1. bare monoclinic HfO2(001), F atom (bonded to Xe) of intact adsorbed XeF2, coverage 0.95 per nm²: HSE06 ΔSCF on r²SCAN+rVV10 geometries (remark: its lab check passed, but had no case like this; the surface is metastable, as it has a lower form; at best metastable, as a reacted form is lower; less sure, as electrons probably drifted into a level that the hole pulls down) F 1s BE (vs. E_vac of the adsorbate-free surface, one-point calibration to experiment) 690.69 eV